Calculated properties

DFT-PBE predicts that a Cs-for-Ba substitution (CsBa) in ordered Ba₀.₅Ca₀.₅Al₄ in Cmmm (site fraction 1/4) has a lattice constant a of 6.307 Å, a lattice constant b of 11.38 Å, a lattice constant c of 6.307 Å, a mean distance from the doped site to its 16 nearest neighbours of 3.534 Å and a change in volume per atom of 0.606 %.
DFT-PBE predicts that a Nb₄TiN₅(110) slab in I4/mmm (film 4.4 angstroms in thickness) has a work function of 3.06 eV.